NpSn2Cl8 (space group C2/m) was studied in r²SCAN+rVV10, where its Np–Cl nearest-neighbor distance equals 2.54 Å and its Sn–Cl nearest-neighbor distance equals 2.66 Å.

Within r²SCAN with spin–orbit coupling, Nb2Si2O8(SO4) (space group Cc, #9) is found to have an energy separation of the spin-split valence bands of 0.00 meV and a conduction band spin-splitting energy of 32 meV.

LaSc2S3 (space group P-3m1) was studied in DFT-r2SCAN, where its C_abs/V of a small sphere in water (400–700 nm) equals 49 μm²/μm³ and its C_abs/V of a small sphere in water (700–1350 nm) equals 5.2 μm²/μm³.

Within r²SCAN+rVV10, Ce2H2ICl3 (space group P3m1, #156) is found to have a saturation magnetisation μ_0M_s of 0.12 T.

Tm2Ni3B6 (space group Cmmm, #65) was studied in DFT-r2SCAN (remark: metallic, and in good metals electrons carry most of the heat), where its Pugh's ductility index (B/G) equals 1.35, its longitudinal sound velocity equals 6.87 km/s, its transverse sound velocity equals 4.20 km/s, its mean sound speed equals 4.63 km/s, its Debye temperature θD equals 637 K and its glass limit of κ_lat equals 1.8 W m-1 K-1.

TlCuPdF5 (space group Imma, #74) was studied in r²SCAN+U, where its electric field gradient Vzz at Tl equals 8.44 ×10²¹ V/m², its asymmetry parameter of the electric field gradient at Tl equals 0.70, its electric field gradient Vzz at Cu equals 29.2 ×10²¹ V/m², its asymmetry parameter of the electric field gradient at Cu equals 0.05, its magnitude of CQ(Cu) equals 156 MHz and its highest nuclear quadrupole resonance frequency of copper equals 77.8 MHz.

Within DFT-r2SCAN, Ba2Ni2Zn (space group Immm, #71) is found to have a Ba 5p electron count per atom (filled states) of 6.0, a barium 5p band centre (filled states only, Fermi level at zero) of -14.03 eV, a Ni 3d electron count per atom (filled states) of 9.1, a nickel 3d band centre (filled states only, Fermi level at zero) of -1.52 eV, a Zn 3d electron count per atom (filled states) of 10 and a zinc 3d band centre (filled states only, Fermi level at zero) of -7.30 eV.

Pd4Au2Ga (space group P1, #1) was studied in DFT-r2SCAN, where its Pd–Ga nearest-neighbor distance equals 2.43 Å, its Au–Ga nearest-neighbor distance equals 2.63 Å, its Pd–Au nearest-neighbor distance equals 2.74 Å, its dNN(Pd–Pd) equals 2.74 Å and its dNN(Au–Au) equals 2.76 Å.